crystal, space group, case, theory, remark, "N 1s XPS binding energy shift from the pristine host (initial-state approximation, one atom 1.3 Å away from the defect center) [eV]", "N 1s XPS binding energy shift from the pristine host (initial-state approximation, one atom 2.2 Å away from the defect center) [eV]", N 1s binding-energy shift from the defect-free crystal in the initial-state approximation (average of 2 atoms 2.7 Å from the defect center) [eV], N 1s binding-energy shift from the defect-free crystal in the initial-state approximation (average of 2 atoms 3.2 Å from the defect center) [eV], "N 1s XPS binding energy shift from the pristine host (initial-state approximation, one atom 3.6 Å away from the defect center) [eV]", "N 1s XPS binding energy shift from the pristine host (initial-state approximation, one atom 4.5 Å away from the defect center) [eV]"
wurtzite GaN, P63mc, "Sc_Ga-Cd_Ga, in the q = -1 charge state", r²SCAN, such values missed their lab check, -1.28, -0.83, -0.96, -0.79, -0.90, -0.12